Calculated properties

amorphous SiO2 with a surface OH density of 4.1 nm⁻², band of the bend of OH bonded to Si (mixed with the Si-O stretch of OH bonded to Si; 2 modes per cell) at the reacting site after the step O-H* + O-HfI3* → (O)2HfI2* + HI (earlier: HfI4 binds at O-H and loses I as HI), simulation cell of 1.5 nm²
functional: rev-vdW-DF2
remark: such values missed their lab check in r2SCAN+rVV10; one small patch, and a learned potential made the glass; the product may have lower forms; less sure, as it couples to atoms that were held
intensity-weighted band centre (harmonic): 873 cm^-1